Calculated properties

crystal; system; functional; highest occupied level of the slab (before the step, relative to vacuum) [eV]; lowest unoccupied level of the slab (before the step, relative to vacuum) [eV]; highest occupied level of the slab (after the step, with any gaseous product gone, relative to vacuum) [eV]; lowest unoccupied level of the slab (after the step, with any gaseous product gone, relative to vacuum) [eV]
hydroxylated α-cristobalite SiO₂(101) (4.9 OH/nm², single silanols); "etch step (*O)ZrF3 + HCl(g) → *OH + ZrClF3(g) (HCl breaking the last Zr-O back bond; once the site has reacted with 2 HF; Zr in place of the reacting Si atom; the site also has a dative bond to *OH), 1.63 nm² surface cell"; r2SCAN+rVV10; -8.51; -2.16; -8.14; -1.57